Calculated properties

crystal; method; remark; result
P-3m1 CaCd2P2(0001) on Pmn21 Cu3PSe4(010), fit 2; r2SCAN+rVV10; -; "work of separation 0.675 J/m²; shortest distance across 2.16 Å; interface dipole -0.308 eV"
Fm-3m Ir(111) on R-3c GaBO3(10-14); r2SCAN+rVV10; this method failed a lab check: work of separation; work of separation 0.912 J/m²